Simulation summary

1. CCHC adsorbed on the Ru(0001) surface: RPBE//rev-vdW-DF2 (remark: the same calculation in rev-vdW-DF2 missed its lab check) formation energy (against CH4(g) and H2(g)) 4.30 eV
2. bare Mo(110), C atom (in C10H24MoN3; bonded to N and 3 C; one of 2 alike) of reacted Mo(NtBu)2(NMe2)2 (split into C10H24MoN3 (on Mo) and C2H6N (on Mo)), coverage 0.65 per nm²: r2SCAN ΔSCF on r2SCAN+rVV10 geometries (remark: not checked against measurements; other products may be lower) core-level C 1s binding-energy shift (relative to C bonded to N and 3 C in gaseous Mo(NtBu)2(NMe2)2, after adding the adsorbate-free surface's work function) -0.16 eV, initial-state part of the C 1s shift (relative to C bonded to N and 3 C in gaseous Mo(NtBu)2(NMe2)2, after adding the adsorbate-free surface's work function) 1.78 eV, final-state (screening) part of the C 1s shift (relative to C bonded to N and 3 C in gaseous Mo(NtBu)2(NMe2)2, after adding the adsorbate-free surface's work function) -1.94 eV
3. hydroxylated monoclinic HfO2 (-111) facet with 2.3 terminal OH and 2.3 μ-OH groups per nm², O atom (in C9H17HfN2O3; bonded to O and C) of the adsorbed product of the step O-Hf(C5H5)(NMe2)2* + O3 → O-Hf(C5H5)(NMe2)(NMeCH2-OOOH)* (earlier: HfCp(NMe2)3 binds at O-H and loses NMe2 as HNMe2), surface coverage 0.76 nm⁻²: r2SCAN ΔSCF on r2SCAN+rVV10 geometries (remark: not checked against measurements; the product may have lower forms) initial-state part of the O 1s shift (relative to O bonded to O in gaseous O3) -0.88 eV
4. hexagonal aluminum nitride (P63mc), O_N at the (0001) I2 stacking fault, net charge +1 e: PBEsol on r2SCAN geometries (remark: not checked against measurements) segregation energy (on the site nearest the fault plane, negative if bound, from the side of the polar fault on which the guest's energy is lower) 0.227 eV, segregation energy (on the lowest site near the fault, negative if bound, from the side of the polar fault on which the guest's energy is lower) 0.028 eV
5. OH-terminated amorphous SiO2 (4.1 OH nm⁻²), reaction O-H* + MoOCl4 → O-MoOCl3* + HCl at a full inhibitor layer of (dimethylamino)trimethylsilane (bound by SiMe3(NMe2) + H* → SiC3H9* + C2H7N; 2.8 per nm²), less one molecule per cell,, cell footprint 1.45 nm², gas pressure set to 10 Pa: transition-state theory on rev-vdW-DF2//r2SCAN+rVV10 (remark: not checked against measurements; one patch of a glass that a learned potential made; the slab has a lower form; with estimated vibrations) log10 of the net rate per site in s⁻¹, ignoring competing reactions (250 °C) -4.5, log10 of the net rate per site in s⁻¹, ignoring competing reactions (400 °C) -3.6, log10 of the net rate per site in s⁻¹, ignoring competing reactions (550 °C) -3.0
6. CH2C* → CH2* + C* on Rh(211): rev-vdW-DF2 (remark: not checked against measurements) reaction energy (each species adsorbed separately) 0.02 eV
7. amorphous InGaZnO4 containing an H_i defect, average over sites: HSE06 (relaxed in HSE06) + transition-state theory with r2SCAN prefactors (remark: a learned potential made the glass; not checked against measurements; in r2SCAN it would probably ionise first at some sites) log10 of the lowest-barrier hop's rate per second (charge -1, H moves among the metals, at 100 °C) 2.5, log10 of the lowest-barrier hop's rate per second (charge -1, H moves among the metals, at 250 °C) 5.6, log10 of the lowest-barrier hop's rate per second (charge -1, H moves among the metals, at 400 °C) 7.3
8. interstitial oxygen impurity at the asymmetric Σ75 (3 -4 0)/(2 -11 10) grain boundary with 52.2° misorientation in NiAl (CsCl structure), site ranked 1 of 141 by stability with a machine-learned interatomic potential (1 = most stable), 0.81 solute atoms/nm²: LAK + Landauer transport (remark: the same calculation in r2SCAN missed its lab check on pure metals' clean boundaries; may depend on the cell's size; may not be converged) specific resistance added to the clean boundary's 0.052 fΩ m², specific resistance 0.830 fΩ m², mean electron reflection probability (incident from the (3 -4 0) grain) 45.8 %, mean electron reflection probability (incident from the (2 -11 10) grain) 46.4 %, Landauer conductance per area 0.5553 ×10¹⁵ S/m²
9. TiN(001)/m-HfO2(010)/TiN(001) (+3.7 O/nm²), Hf atom (bonded to 5 O at 1.97 to 2.29 Å and 1 F at 2.10 Å; bonded to the added F; 3.0 Å into the monoclinic HfO2(010) from the electrode's outer plane) at interstitial F (2.6 Å into the monoclinic HfO2(010) from the electrode's outer plane) in a stack: PBEsol ΔSCF on r2SCAN geometries (remark: atoms' shifts narrowly missed their lab check; one small model of the interface; includes a wider rearrangement of the stack; the oxide's binding energies are probably too high) difference of the Hf 4f binding energy from that of gaseous HfF4 (the solid's counted from the Fermi level, and the gas's from the vacuum level) -8.44 eV
10. 4H-SiC (P63mc), Cl on C's site next to a vacancy of C, on the hexagonal site of C and the hexagonal site of C, net spin 1 μB at charge 0 and 0 μB at charge -1: HISS (remark: such values missed their lab check) emission width at 0 K (hole capture at charge -1) 0.53 eV
11. bare CoSi2(111), ending in a Si-Co-Si trilayer, O atom (in CO; bonded to C) of reacted COS (split into CO (on Co) and S (on Co and Si)), coverage 0.91 per nm²: PBEsol ΔSCF on r2SCAN+rVV10 geometries (remark: not checked against measurements; other products may be lower) core-level O 1s binding-energy shift (relative to O bonded to C in gaseous COS, after adding the adsorbate-free surface's work function) -3.17 eV
12. amorphous In-Ga-Zn oxide (In:Ga:Zn = 1:3:6), Zn atom (bonded to 4 O at 1.91 to 2.04 Å), defect-free, quenched sample 1: LAK on r2SCAN geometries (remark: such values missed their lab check; a learned potential made the glass) quadrupole coupling C_Q of ⁶⁷Zn 19.5 MHz